First-principles data

Within DFT-PBEsol, intermetallic IrAg7 (Fm-3m, no. 225) (at a pressure of 3 GPa) is found to have a density of states within about 0.2 eV of the Fermi level of 0.416 states/eV per atom. Hf2 S3 Se3 Sn1 (P3m1, no. 156) was studied in DFT (LDA) (remark: doubtful: the gap is so narrow that the bands may be crossed or inverted), where its calculated smallest direct gap equals 0.997 eV.